Calculated properties

Si2N2O (Cmc21, no. 36), H-O pair (H_i–O_N), charge 0, C1 symmetry, atom: the defect's O, with 2 Si as neighbours; DFT-r2SCAN; largest wavenumber from the one-atom partial Hessian (rest of the lattice frozen): 909 1/cm; ν̃_E (intermediate-stiffness axis, all other atoms fixed): 549 1/cm; lowest principal Einstein frequency of the atom with the rest of the lattice held fixed: 325 1/cm